DFT results

Formula & Functional & Remark & Result \\
\hline
P-4m2 AlGaAs2(100) [zincblende (110)] on Pm-3m CsPbCl3(110), fit 2 & r²SCAN+rVV10 & - & interfacial work of separation 0.591 J m-2; shortest interatomic distance across the interface 2.21 Å; interface dipole 0.482 eV \\
P63/mmc Pt2Si3(0001) on P63/mmc NiSb(0001) & r²SCAN+rVV10 & - & shortest interatomic distance across the interface 2.32 Å; Φ(Pt2Si3) − Φ(NiSb) -0.155 eV \\
P31c Ge3N4(10-10) on I-42d ZnCN2(110) & r²SCAN+rVV10 & - & interfacial work of separation 1.34 J m-2; shortest interatomic distance across the interface 1.84 Å; interface dipole -0.452 eV \\
orthorhombic KNbO3 (010) with a cubic Ir (100) overlayer & r²SCAN+rVV10 & - & shortest interatomic distance across the interface 2.08 Å; interface dipole 1.45 eV \\
L12 VRh3 (111)/rhombohedral MnTiO3 (0001) interface & r²SCAN+rVV10 with HSE06 band edges & this method failed a lab check: a barrier's change between two metals on one substrate & electron Schottky barrier 1.03 eV; hole Schottky barrier 2.33 eV \\
2D heterostructure GeI2/MoSe2 & HSE06 with r²SCAN's spin-orbit shift & - & calculated Eg(MoSe2) 1.79 eV; calculated Eg(GeI2) 2.66 eV \\
6H SiC(0001)A on Fd-3m ZnGa2O4(111), fit 2 & r²SCAN+rVV10 & - & interfacial work of separation 6.40 J m-2; shortest interatomic distance across the interface 1.71 Å \\
Pm-3m TaIr3(110) on Fm-3m CoSi2(110) & r²SCAN+rVV10 & - & interfacial work of separation 5.17 J m-2; shortest interatomic distance across the interface 2.35 Å; Φ(TaIr3) − Φ(CoSi2) -0.234 eV \\
orthorhombic SnS (100) grown on cubic Ge (110), fit 2 & r²SCAN+rVV10 with HSE06 band edges & - & valence-band edge of SnS above that of Ge -0.641 eV; conduction-band edge of SnS above that of Ge -0.0832 eV \\
tetragonal InGaP2 (112) [zincblende (110)] with a rutile IrO2 (100) overlayer & r²SCAN+rVV10 & - & shortest interatomic distance across the interface 1.65 Å; interface dipole 1.04 eV \\
2D heterostructure InOBr/Cu2WS4 & HSE06 with r²SCAN's spin-orbit shift & - & calculated Eg(Cu2WS4) 2.48 eV; calculated Eg(InOBr) 3.65 eV \\
cubic Si (111) grown on trigonal SrMg2As2 (0001) & r²SCAN+rVV10 with HSE06 band edges & - & valence-band edge of Si above that of SrMg2As2 0.288 eV; conduction-band edge of Si above that of SrMg2As2 -0.455 eV \\
Rh(111) on Ga2O3(11−20) (corundum structure) & r²SCAN+rVV10 & this method failed a lab check: a work of adhesion's change between two substrates & interfacial work of separation 1.71 J m-2; W_adh (upper limit 2 × metal surface energy) 1.71 J m-2; contact angle (CA) 111 ° \\
Fm-3m Al(111) on I4/mcm TlInTe2(100) & r²SCAN+rVV10 & - & shortest interatomic distance across the interface 2.81 Å; interface dipole -0.445 eV \\
orthorhombic Ag3PS4 (100) grown on cubic BaSnO3 (100) & r²SCAN+rVV10 with HSE06 band edges & - & valence-band edge of Ag3PS4 above that of BaSnO3 0.974 eV; conduction-band edge of Ag3PS4 above that of BaSnO3 0.686 eV \\
amorphous Mg0.8Si0.2O1.2/GaN gate stack & r²SCAN with hybrid band edges & a learned potential made the glass & valence band offset (barrier for holes from GaN into Mg0.8Si0.2O1.2) 1.60 eV \\